Calculated properties

Calculations on AlI2(ads) → AlI(ads) + I(ads) on the Mo(321) surface with harmonic transition-state theory on optB88-vdW//rev-vdW-DF2 (remark: the same calculation in rev-vdW-DF2 missed its lab check on barriers; no saddle, as the path falls straight to the products) yield a log10 kb (s⁻¹ per site, unit coverages) at 300 °C of -1.5.